First-principles data

DFT (r2SCAN) predicts that tetragonal CaFeSi3 (space group I4mm, tetragonal) has an Im ε_inter at ħω = 0.5 eV of 98, an Im ε_inter at ħω = 0.75 eV of 63, an Im ε_inter at ħω = 1 eV of 34, an Im ε_inter at ħω = 1.25 eV of 32, an Im ε_inter at ħω = 1.5 eV of 30 and an Im ε_inter at ħω = 2 eV of 19.
DFT (r2SCAN) predicts that Ca2Au5Zn4 (space group Immm) has a R(450 nm) of 61 %, a R(550 nm) of 65 %, a R(633 nm) of 71 % and a R(650 nm) of 72 %.
DFT (r2SCAN) gives orthorhombic Sr6AgIn5 (space group Cmmm, orthorhombic) a width of the energy range where the principal components of Re ε differ in sign of 0.00 eV and an average imaginary part of the interband relative permittivity (800–2500 nm) of 24.
r2SCAN+rVV10 gives triclinic C13H17N5OS2Zn (space group P-1, triclinic) a number of electrons in occupied 3d states per Zn atom of 9.9, a VBM-referenced center of mass of the occupied Zn 3d partial DOS of -4.76 eV, a number of electrons in occupied 2p states per C atom of 2.7, a VBM-referenced center of mass of the occupied C 2p partial DOS of -5.14 eV, a number of electrons in occupied 2p states per O atom of 4.7 and a VBM-referenced center of mass of the occupied O 2p partial DOS of -3.93 eV.